Formula  Space group  System  Theory  Remark  Surface energy per unit area [J/m^2]
Y3AuAl3Si2  P-62m  (10-10) surface, 6.0 Å film  LDA  doubtful: it includes the strain energy of another functional's geometry  1.4